optB88-vdW//rev-vdW-DF2 gives the dissociation of adsorbed HCOOH into adsorbed COOH and H on (CH₃)₃CN-precovered Mo(110) (2.9 (CH₃)₃CN per nm²) (supercell area of 1.75 nm²) (remark: the same calculation in rev-vdW-DF2 missed its lab check on clean surfaces' barriers; any barrier to entering the layer is left out) an apparent activation energy relative to the gas-phase reactant of -1.10 eV.
HSE06 on r²SCAN geometries gives an O atom (bonded to 1 In and 3 Zn; 3.55 Å from the defect) at an O vacancy (charge +2; the missing O was bonded to 3 In; nearest metals In at 2.1 Å, In at 2.3 Å, In at 2.4 Å, In at 3.0 Å and In at 3.2 Å) in In-Ga-Zn oxide (amorphous, 5:1:6 metal atomic ratio) (remark: such values missed their lab check; a learned potential made the glass) a ¹⁷O quadrupolar coupling constant C_Q of -2.58 MHz.
r²SCAN-D4/SMD//B3LYP-D4 gives aqueous-phase rupture of the Si–O linkage by H2O in titanium silicate modeled as the cluster SiF₃-OTi(OH)₃ (microsolvated by 3 additional waters, in pure water, associative channel) (remark: this method missed its lab check; the vibrations don't confirm a saddle; includes the metal's uptake of water; the metal may hold too few waters; forms with a further bridge, which can be much lower, were left out) a ΔG(TS3, Si–O cleavage) vs. separated reactants at 25 °C of 30.2 kJ/mol.
DD-PBE0 on HSE06 geometries predicts that the N_{O}–Ga_{In} complex in cubic In₂O₃ (charge 0, spin 1/2, on the In site with 6 O at a mean 2.19 Å, about C1 symmetry, nucleus: O with 3 In at 2.10 to 2.20 Å and 1 Ga at 2.25 Å, 2.69 Å from the atom with the most spin) has an a_iso(¹⁷O) of -24.0 MHz, an axial component of the ¹⁷O hyperfine tensor, (A∥ − A_iso)/2 of -12.7 MHz, an e²qQ/h for ¹⁷O of -2.51 MHz and a Voronoi spin population of the atom of 0.071 electrons.
r²SCAN+rVV10 predicts that a gain peak (mostly the rock of CH3 bonded to N; the lower in wavenumber of 2 such) in the infrared difference spectrum (after less before, reacting groups only, field normal to the surface, 20 cm-1 line width) of the step Ti(NMe2)4 → Ti(NMe2)3* + NMe2* on adsorbate-free Ru(0001) (1.0 nm² surface cell) (remark: such values missed their lab check in r2SCAN+rVV10; the product may have lower forms) has a harmonic vibrational frequency of 1135 cm⁻¹.
r²SCAN+rVV10//rev-vdW-DF2 predicts that CH₃CH₂O adsorbed on the Pt (111) facet (remark: the same calculation in rev-vdW-DF2 missed its lab check) has a formation energy relative to CH₄(g), H₂O(g) and H₂(g) of 1.80 eV.
PBE0-D3(BJ) on a saddle from the learned potential OrbMol-v2 gives the gas-phase protolysis RhH(CO)4 + CH3SH → Rh(CH3S)(CO)4 + H2 (remark: not checked against measurements; DFT didn't confirm this saddle) an electronic energy of the singlet transition state relative to the separated reactants of 273.9 kJ/mol.
rev-vdW-DF2//r²SCAN+rVV10 gives the etch step (*O)SiF3 + HF(g) + HF(g) → *OH + HF(g) + SiF4(g) (HF breaking the last Si-O back bond, with a second HF as the proton's relay; once the site has reacted with 2 HF) on α-quartz SiO₂(101̄0) surface with 7.6 vicinal Si-OH groups per nm² (cell area 1.31 nm²) (remark: not checked against measurements) an energy change on co-adsorbing the two unreacted molecules (negative means bound) of -1.15 eV, a reaction energy from separated reactants to separated products of -0.30 eV, an energy change on forming the adsorbed products from the separated reactants of -0.73 eV and an energy cost of releasing both volatile products from the surface into the gas phase of 0.43 eV.
rev-vdW-DF2 gives an ordered monolayer of the phosphonic acid C6H6F9O3P (R-PO(OH)2 → RPO3H* + ½ H2, R = 1H,1H,2H,2H-perfluorohexyl) on bare Al(111) (2.42 molecules per nm², 1 per cell) (remark: this kind of calculation missed its lab check; such tilts were far too large) a polar angle of the tail axis measured from the substrate normal of 49 deg.
rev-vdW-DF2 on r²SCAN+rVV10 geometries gives the reaction Si-N + CH3OH → Si-OCH3 + H-N of one molecule with one Si-N bond in Si₂N₂O (amorphous) (one site selected as typical, initial bond length 1.69 Å, attacked Si linked to 1 O and 3 N, leaving-group N to 3 Si at 90° and 156° to the bond being broken) (remark: barely checked against measurements; a learned potential made the glass; other bonds change too; probably about 0.2 eV too low, to judge by coupled cluster on molecules; includes the molecule's move from another atom, where it may react more easily; the attacked bond doesn't fully break) an activation energy E_a from the lowest-energy pre-reaction state at the bond of 1.57 eV.
RPBE//rev-vdW-DF2 gives the dissociation step N₂H₄(ad) → 2 NH₂(ad) on Ir(111) initially covered with 1.9 × 10¹⁴ acac per cm² (1.61 nm² cell, acac: acetylacetonate) (remark: not checked against measurements) a surface reaction energy ΔE, each adsorbate in its own cell of -0.92 eV.
rev-vdW-DF2 gives an ordered monolayer of the phosphonic acid C6H7O3P (R-PO(OH)2 → RPO3H* + ½ H2, R = phenyl) on clean (110) facet of RuAl (remark: this kind of calculation missed its lab check; r2SCAN+rVV10's magnetism here may be an artefact; at one density or more, a ring has leant over, and binds through its carbons) an energetically most favourable coverage on a per-molecule basis, of 3.19 and 3.99 of 3.19 molecules/nm².